Calculated properties

InZrSb₂ in Amm2, No. 38, neutral hydrogen interstitial, 24-atom cell, chemical potentials of the pure elements; DFT (r2SCAN); formation energy E_f: 0.76 eV
Zn₃MgSi₂O₈ in Imm2, No. 44, gold-on-magnesium substitution, substituted fraction x = 1/4; GAM (remark: doubtful: it includes the strain energy of another functional's geometry); substitution energy E_sub: 6.55 eV